Simulation summary

[PBEsol on HSE06 geometries] A-type La₂O₃, complex of Si at the La position and N at the O position, charge +3, spin 1/2, on the O site with 4 La at a mean 2.39 Å, about C1 symmetry, nucleus: Si with 3 O at 1.63 to 1.64 Å and 1 N at 1.82 Å, part of the defect, 1.82 Å from the atom with the most spin: spin density integrated over the atom's Voronoi cell = 0.008 electrons
[r2SCAN on HSE06 geometries] m-HfO₂, complex of Zr at the Hf position and Ta at the Hf position, charge -1, spin 1, about C1 symmetry, nucleus: Hf with 7 O at 2.06 to 2.24 Å, 4.04 Å from the atom with the most spin: spin density integrated over the atom's Voronoi cell = 0.012 electrons